Computed values

The N-N pair (NO–NO) in monoclinic hafnia (#14) (charge +3, spin 1/2, on the O site with 3 Hf at a mean 2.08 Å and the O site with 3 Hf at a mean 2.08 Å, about C1 symmetry, nucleus: Hf with 5 O at 2.00 to 2.11 Å and 2 N at 2.28 to 2.33 Å, 2.28 Å from the atom with the most spin) was studied in PBEsol on HSE06 geometries (remark: the isotropic part lacks core polarization), where its isotropic ¹⁷⁷Hf hyperfine coupling a equals -16.3 MHz and its axial ¹⁷⁷Hf hyperfine coupling b (A∥ = a + 2b) equals 10.5 MHz. Within PBE0-D3(BJ)//ωB97X-D3(BJ), the gas-phase dissociative ionization e⁻ + TaCl5(NMe3) → TaCl4(NMe3) + Cl⁺ + 2 e⁻ (remark: not checked against measurements) is found to have a thermochemical threshold energy at 0 K of 16.46 eV. The etch step (*O)3Si(NH2) + HCl(g) → (*O)3SiCl + NH3(g) (HCl replacing NH2) on single-silanol-terminated (101) surface of α-cristobalite SiO2 with a hydroxyl density of 4.9 nm⁻² (1.63 nm² surface cell) was studied in r2SCAN+rVV10 (remark: this method missed its lab check on barriers; a higher saddle may lie on the way; the saddle covers only a later part of the step; the saddle covers only part of the step), where its reverse barrier (from the adsorbed products) equals 0.33 eV. Within r2SCAN+rVV10, butylphosphonic acid adsorbed on bare Mo(110) surface (1.12 nm² supercell) is found to have a change in the cell's dipole moment on adsorption (positive if its positive end points outward) of 0.64 e Å, a change in work function on adsorption of -1.06 eV, a zero-point correction to the adsorption energy of -0.05 eV and a harmonic entropy of adsorption (250 °C, 1 bar) of -209 J/(mol K). Within r2SCAN with HSE06 band edges, an Al-on-Dy substitution (AlDy) in bixbyite dysprosia (Wyckoff 8a site with 6 O neighbours, mean distance 2.28 Å, chemical potentials set to the elemental phases) (remark: the guest's 4f shell is frozen; not checked against measurements) is found to have a formation energy with Fermi level in mid gap of 2.69 eV and a most stable charge with Fermi level in mid gap of 0.00 e. Within PBEsol ΔSCF on r2SCAN+rVV10 geometries, an N atom (in H7NSi3; bonded to 3 Si, and to Si of the surface) of reacted trisilylamine (split into H7NSi3 (on Co and Si), H (on Co) and H (on Co and Si)) on clean CoSi2(111) with the surface stacking sequence Si/Co/Si (coverage 0.91 × 10¹⁴ cm⁻²) (remark: not checked against measurements; other products may be lower) is found to have a core-level N 1s binding-energy shift (relative to N bonded to 3 Si in gaseous SiH3(NSi2H6), after adding the adsorbate-free surface's work function) of -0.66 eV. Al_6/GaAs(110) (clean surface) (minimum-energy piled-up or vertical arrangement) was studied in r2SCAN+rVV10, where its shortest Al-Al distance within the cluster equals 2.57 Å, its shortest distance to a surface As atom equals 2.49 Å, its net Bader charge on the cluster equals 3.85 e, its net Hirshfeld spin moment on the cluster equals 0.0 μB and its adhesion energy against the free cluster frozen in this shape (positive if bound) equals 7.12 eV. polar orthorhombic (Pca21) HfO2 with Ba on 3.12% of the cation sites and compensating vacancies on 1.56% of the O sites (film constrained in plane to the (001) net of the polar phase, biaxially strained by +2%, own lowest-energy orientation, alloy modeled by one Hf31BaO63 SQS) was studied in HSE06 on r2SCAN+rVV10 geometries (remark: not checked against measurements), where its highest filled level relative to the polar Pca21 film's (aligned at the anions) equals -0.09 eV and its lowest empty level relative to the polar Pca21 film's (aligned at the anions) equals 0.14 eV. Within r2SCAN + Landauer transport, H solute at the 52.2° asymmetric Σ75 (3 -4 0)/(2 -11 10) boundary in NiAl (CsCl structure) (energetically lowest configuration sampled, 3.25 solute atoms per square nanometre) (remark: this method missed its lab check on pure metals' clean boundaries; may not be converged) is found to have a specific resistance added to the clean boundary's of 0.035 fΩ m², a specific resistance of 0.758 fΩ m², a mean electron reflection probability (incident from the (3 -4 0) grain) of 43.6 %, a mean electron reflection probability (incident from the (2 -11 10) grain) of 44.1 % and a Landauer conductance per area of 0.5786 ×10¹⁵ S/m². A Ga atom (neighbours O at 1.81, 1.85, 1.91 and 1.98 Å; nearest metal Zn at 2.95 Å; 2.09 Å from the defect) at an O vacancy (charge +1; the missing O was bonded to 2 Ga and 1 Zn; nearest metals Ga at 1.8 Å, Ga at 2.1 Å, Zn at 2.4 Å, Ga at 2.8 Å and Ga at 3.2 Å) in amorphous Ga-Zn oxide (Ga:Zn = 5:1) was studied in DFT (r2SCAN) (remark: not checked against measurements; a learned potential made the glass; this method's Ga and In couplings were 30 to 70% too small in two measured radicals; the isotropic part lacks core polarization; this form is never the stable one in HSE06), where its isotropic ⁶⁹Ga hyperfine coupling equals 173 MHz, its principal ⁶⁹Ga hyperfine value (smallest in size) equals 167 MHz, its principal ⁶⁹Ga hyperfine value (middle in size) equals 168 MHz and its principal ⁶⁹Ga hyperfine value (largest in size) equals 184 MHz. Within transition-state theory on HSE06-D3(BJ)//r2SCAN+rVV10, the reaction SiHCl3(g) → SiCl3* + H* (dissociative adsorption; SiCl3 goes to the Si atom and H to the Ge atom) at the two atoms of one dimer (bare Si and bare Ge) on H-terminated Si(001)-(2×1) except at the reaction site (2.36 nm² surface cell) (remark: r2SCAN+rVV10 missed its lab check on barriers) is found to have a log10 of the rate constant of crossing the barrier in s⁻¹ (from the adsorbed state, 800 °C) of 9.3 and a log10 of the rate constant of crossing the barrier in s⁻¹ (from the adsorbed state, 1000 °C) of 9.7. the reaction Ir(MeCp)(cod)* → Ir(cyclo[CCH2CH2CHCHCH2CH2CH])(MeCp)* + H* on Ir(111) (cod: 1,5-cyclooctadiene) was studied in harmonic transition-state theory on r2SCAN+rVV10//rev-vdW-DF2 (remark: the same calculation in rev-vdW-DF2 missed its lab check on barriers; no saddle was found on the path), where its log10 of the forward rate constant in s⁻¹ (200 °C) equals 12.0, its log10 of the forward rate constant in s⁻¹ (300 °C) equals 12.0, its log10 of the forward rate constant in s⁻¹ (400 °C) equals 12.1, its log10 of the backward rate constant in s⁻¹ (300 °C, per site at unit coverages) equals -13.3 and its log10 of the reaction probability per collision from the gas (300 °C) equals 0.0. the gas-phase insertion HfCl4 + SiH2 → Hf(SiH2Cl)Cl3 was studied in ωB97M-V//ωB97X-D3(BJ) (remark: this method missed its lab check on transition metals' reaction enthalpies; the bond is only partly broken in the product), where its reaction enthalpy at 298 K equals -120.3 kJ/mol, its Gibbs energy of reaction at 100 °C and 1 bar equals -67.1 kJ/mol, its Gibbs energy of reaction at 200 °C and 1 bar equals -52.4 kJ/mol, its Gibbs energy of reaction at 300 °C and 1 bar equals -37.8 kJ/mol and its Gibbs energy of reaction at 400 °C and 1 bar equals -23.3 kJ/mol. Within DFT (r2SCAN), the (111) ISF in zinc sulphide (ZnS) (#216) (free-hole density of 2×10²⁰ /cm³) is found to have an expansion normal to the fault of 0.023 Å. Al(N(CH3)2)Cl2* on Al-terminated Al3Ti(110) was studied in rev-vdW-DF2, where its zero-point energy change on adsorption equals 0.02 eV, its net Bader charge on the adsorbate equals -1.12 e, its work function change on adsorption (one adsorbate per 1.4 nm²) equals 0.10 eV and its highest harmonic wavenumber of the adsorbate equals 3005 cm-1. orthorhombic antipolar Hf0.5Zr0.5O2 (space group No. 61, Pbca) containing nickel on 6.25% of its cation sites and charge-balancing oxygen vacancies on 3.12% of its O sites (fully relaxed, single Hf15Zr15Ni2O62 SQS) was studied in r2SCAN+rVV10, where its mean Bader charge of Ni equals 1.29 e, its mean Bader charge of Hf equals 2.72 e, its mean Bader charge of Zr equals 2.69 e and its mean Bader charge of O equals -1.35 e. Within r2SCAN on r2SCAN+rVV10 geometries, a surface N atom (bonded to 2 H and Si, and to C of the adsorbate; donating an H bond to N; 0.1 Å above the adsorbate-free surface's top heavy atom) beside intact adsorbed CH2 on β-Si3N4(0001) slab terminated by 6.0 NH2 and 6.0 NH per square nanometer of surface (coverage 0.67 × 10¹⁴ cm⁻²) (remark: at best metastable, as a reacted form is lower) is found to have a Bader charge of N (ground state) of -1.45 e and a Bader charge of N (with the core hole, counting its charge) of -1.37 e. the gas-phase dissociation SnEtCl3 → SnEtCl2 + Cl was studied in PBE0-D3(BJ)//ωB97X-D3(BJ) (remark: not checked against measurements), where its bond dissociation energy at 0 K equals 3.68 eV. Within LAK on r2SCAN geometries, a Zn atom (bonded to 4 O; 3.81 Å from the defect) at an O vacancy (charge 0; the missing O was bonded to 1 In, 1 Ga and 1 Zn; nearest metals In at 1.6 Å, Ga at 1.7 Å, Zn at 2.2 Å, Zn at 3.0 Å and Ga at 3.6 Å) in a-InGaZnO4 (remark: such values missed their lab check; a learned potential made the glass) is found to have a quadrupole coupling C_Q of ⁶⁷Zn of 19.8 MHz. a regular Al-O bond near the interface of amorphous Al2O3 on β-Ga2O3(-201) (1.7 Å into the amorphous Al2O3 from interface 1, total charge 0, reaction: among the atoms of Al-O + H2, a step that breaks Al-O and forms Al-H) was studied in DFT (r2SCAN) (remark: one path at one site in one model; an end point may not be fully relaxed; the path dips below its start; not checked against measurements), where its reaction energy (final less initial state) equals -0.19 eV. Within r2SCAN+rVV10, Y on the Zr sublattice at the 180° domain boundary on (100) in polar orthorhombic ZrO2 (Pca2_1, No. 29) (tetragonal motif maintained across the boundary, polar layers not offset, defect with charge -1 at (0, 0, 0) in the paraelectric parent cell, 51 Å² of boundary per defect, boundary motion via O ions shifting inside their own cation tetrahedra) (remark: not checked against measurements; the fixed cell favours places midway through a step; depends on the cell's width; uncorrected for its images' field, which can attract the wall) is found to have a barrier for the wall to step through the defect (easier direction) of 0.023 eV, a barrier for the wall to step through the defect (harder direction) of 0.024 eV, a highest overall climb for the wall to pass the defect (easier direction) of 0.232 eV and a highest overall climb for the wall to pass the defect (harder direction) of 0.237 eV. Within r2SCAN-D4//PBE0-D3(BJ), the gas-phase reaction InEt3 + HF → InEt2F + C2H6 (remark: not checked against measurements; the reactants first form a complex; the barrier from the reactants' complex may be much higher) is found to have an activation enthalpy at 298 K (one step, from separated reactants) of -25.1 kJ/mol. interstitial-type O defect near the boundary of non-crystalline HfO2 on non-crystalline In3GaZn2O8 (1.8 Å into the amorphous In3GaZn2O8 from interface 1, bonded to 1 Hf + 1 In + 1 O at charge +2, bonded to 2 Hf + 1 Zn at charge -2) was studied in hybrid DFT (HSE06) (remark: one site in one model), where its net spin moment (charge state 0) equals 0.00 μB, its length of the O atom's shortest bond, to O (charge state 0) equals 1.417 Å and its intrinsic atomic orbital (IAO) charge of the O atom (charge state 0) equals -0.42 e. A Zn atom (neighbours O at 1.91, 1.93, 2.06 and 2.11 Å; nearest metal Zn at 2.74 Å; 3.86 Å from the defect) at an O vacancy (charge +2; the missing O was bonded to 1 Ga and 2 Zn; nearest metals Ga at 1.9 Å, Zn at 2.9 Å, Ga at 2.9 Å, Zn at 3.0 Å and Zn at 3.1 Å) in amorphous gallium zinc oxide with an atomic Ga:Zn ratio of 2:1 was studied in LAK ΔSCF on r2SCAN geometries (remark: not checked against measurements; a learned potential made the glass; without the cell's charged background, about 0.2 eV higher per unit of positive charge), where its core-level Zn 2p binding-energy shift (relative to its element's mean in the defect-free film) equals 0.21 eV.